formula; space group; functional; result
RbSn; I41/acd; DFT-r2SCAN; "electric field gradient V_zz at Sn -4.77 ×10²¹ V/m²; asymmetry parameter η of the Sn EFG tensor 0.73"
BaCeAgSe2S; Cmcm; r2SCAN+rVV10; "electric field gradient V_zz at Se 11.6 ×10²¹ V/m²; asymmetry parameter η of the Se EFG tensor 0.05; electric field gradient V_zz at S -5.17 ×10²¹ V/m²; asymmetry parameter η of the S EFG tensor 0.93; absolute value of the nuclear quadrupole coupling constant of sulfur 8.68 MHz; S NQR frequency ν_NQR (highest line) 4.93 MHz"
SrPdZnSb2; P4/nmm; DFT-r2SCAN; "electric field gradient V_zz at Sr 3.10 ×10²¹ V/m²; asymmetry parameter η of the Sr EFG tensor 0.00; absolute value of the nuclear quadrupole coupling constant of strontium 22.8 MHz; Sr NQR frequency ν_NQR (highest line) 3.81 MHz; electric field gradient V_zz at Pd -4.52 ×10²¹ V/m²; asymmetry parameter η of the Pd EFG tensor 0.00"
ScAu6Zn8; R-3; DFT-r2SCAN; "electric field gradient V_zz at Sc 5.52 ×10²¹ V/m²; asymmetry parameter η of the Sc EFG tensor 0.00; absolute value of the nuclear quadrupole coupling constant of scandium 29.4 MHz; Sc NQR frequency ν_NQR (highest line) 6.29 MHz"
Zr4IrAl; I422; DFT-r2SCAN; "electric field gradient V_zz at Zr 8.30 ×10²¹ V/m²; asymmetry parameter η of the Zr EFG tensor 0.84; absolute value of the nuclear quadrupole coupling constant of zirconium 35.3 MHz; Zr NQR frequency ν_NQR (highest line) 9.58 MHz; electric field gradient V_zz at Al 0.93 ×10²¹ V/m²; asymmetry parameter η of the Al EFG tensor 0.00"
YAgSeS; Cmm2; DFT-r2SCAN; "electric field gradient V_zz at Ag 5.81 ×10²¹ V/m²; asymmetry parameter η of the Ag EFG tensor 0.17; electric field gradient V_zz at Se 6.87 ×10²¹ V/m²; asymmetry parameter η of the Se EFG tensor 0.86; electric field gradient V_zz at S 4.70 ×10²¹ V/m²; asymmetry parameter η of the S EFG tensor 0.41"
Sc2RuAl4Ge2; I4/mmm; DFT-r2SCAN; "electric field gradient V_zz at Sc -1.28 ×10²¹ V/m²; asymmetry parameter η of the Sc EFG tensor 0.00; absolute value of the nuclear quadrupole coupling constant of scandium 6.81 MHz; Sc NQR frequency ν_NQR (highest line) 1.46 MHz; electric field gradient V_zz at Ru 1.18 ×10²¹ V/m²; asymmetry parameter η of the Ru EFG tensor 0.00"
La2CoInSn; P4/mmm; DFT-r2SCAN; "electric field gradient V_zz at Sn -10.2 ×10²¹ V/m²; asymmetry parameter η of the Sn EFG tensor 0.00"
Y4Sb2AsS; P2/m; r2SCAN+rVV10; "electric field gradient V_zz at As -1.82 ×10²¹ V/m²; asymmetry parameter η of the As EFG tensor 0.98; absolute value of the nuclear quadrupole coupling constant of arsenic 13.7 MHz; As NQR frequency ν_NQR (highest line) 7.88 MHz; electric field gradient V_zz at S -1.19 ×10²¹ V/m²; asymmetry parameter η of the S EFG tensor 0.97"
MnFe5Al6; Cmmm; DFT-r2SCAN; "electric field gradient V_zz at Mn 4.67 ×10²¹ V/m²; asymmetry parameter η of the Mn EFG tensor 0.04; absolute value of the nuclear quadrupole coupling constant of manganese 37.3 MHz; Mn NQR frequency ν_NQR (highest line) 11.2 MHz"
Nb2Co5ZnB2; P4/mbm; DFT-r2SCAN; "electric field gradient V_zz at Nb 5.19 ×10²¹ V/m²; asymmetry parameter η of the Nb EFG tensor 0.32; absolute value of the nuclear quadrupole coupling constant of niobium 40.2 MHz; Nb NQR frequency ν_NQR (highest line) 6.64 MHz; electric field gradient V_zz at Zn 2.18 ×10²¹ V/m²; asymmetry parameter η of the Zn EFG tensor 0.00"
RbLuMnSe3; Cmcm; r2SCAN+rVV10; "electric field gradient V_zz at Rb 2.01 ×10²¹ V/m²; asymmetry parameter η of the Rb EFG tensor 0.26; absolute value of the nuclear quadrupole coupling constant of rubidium 6.49 MHz; Rb NQR frequency ν_NQR (highest line) 3.28 MHz; electric field gradient V_zz at Lu 8.70 ×10²¹ V/m²; asymmetry parameter η of the Lu EFG tensor 0.32"
YPd2GaSi; P4/nmm; DFT-r2SCAN; "electric field gradient V_zz at Si -0.71 ×10²¹ V/m²; asymmetry parameter η of the Si EFG tensor 0.00"
BaPt3; R-3m; DFT-r2SCAN; "electric field gradient V_zz at Ba -15.5 ×10²¹ V/m²; asymmetry parameter η of the Ba EFG tensor 0.00; absolute value of the nuclear quadrupole coupling constant of barium 88.2 MHz; Ba NQR frequency ν_NQR (highest line) 44.1 MHz"
Rb2NaAl3F12; P21/m; DFT-r2SCAN; "electric field gradient V_zz at Na 0.60 ×10²¹ V/m²; asymmetry parameter η of the Na EFG tensor 0.66; absolute value of the nuclear quadrupole coupling constant of sodium 1.52 MHz; Na NQR frequency ν_NQR (highest line) 0.813 MHz"
C8H4ClN2OTl; P21/c; r2SCAN+rVV10; "electric field gradient V_zz at Cl 34.6 ×10²¹ V/m²; asymmetry parameter η of the Cl EFG tensor 0.09; absolute value of the nuclear quadrupole coupling constant of chlorine 68.4 MHz; Cl NQR frequency ν_NQR (highest line) 34.2 MHz"